Calculated properties

[DFT-PBEsol] otherwise H-terminated Si(001)-2×1, band of the Si-Cl stretch of Cl bonded to Si (one mode per cell) at the reacting site before the step Cl* + H* → HCl(g) (with both atoms from the first of two neighbouring top atoms that aren't dimerised (SiH-Cl and SiH-H); each site atom also has an outer H), in-plane cell area of 2.4 nm² (remark: not checked against measurements): IR band intensity per simulation cell (electric field along the surface normal) = 22 km/mol
[rev-vdW-DF2] OH-terminated α-cristobalite SiO2(101) with 4.9 single Si-OH groups per nm², band of the bend of OH bonded to Zr (mixed with the motion of the slab's own bonds; torsion of OH bonded to Si; one mode per cell) at the reacting site before the step Zr-O-H* + HfCl4 → Zr-O-HfCl3* + HCl (earlier: ZrCl4 binds at O-H and loses Cl as HCl, then H2O replaces the grafted group's Cl with OH, releasing HCl (three times)), in-plane cell area of 1.6 nm² (remark: not checked against measurements; less sure, as it couples to atoms that were held): IR band intensity per simulation cell (electric field along the surface normal) = 0.0 km/mol